formula, system, theory, remark, minimum Y–Se distance for 6-fold coordinated Y [Å], maximum Y–Se bond length for Y with coordination number 6 [Å], minimum Cu–Se distance for 6-fold coordinated Cu [Å], maximum Cu–Se bond length for Cu with coordination number 6 [Å]
single CuInP2S6-type layer of CuYP2Se6, "polarization up, relaxed from polar initial positions", r2SCAN+rVV10, not checked against measurements; another form is lower than the polar one, 2.84, 2.93, 2.38, 3.58